Calculated properties

ordered Zr<sub>0.5</sub>Ti<sub>0.5</sub>GeO<sub>4</sub> (space group No. 71)
functional: PBEsol
remark: doubtful: the cell and its end members may not have kept one structure
formation energy referenced to the Cmmm phases of TiGeO<sub>4</sub> and ZrGeO<sub>4</sub>: 5.710 meV/atom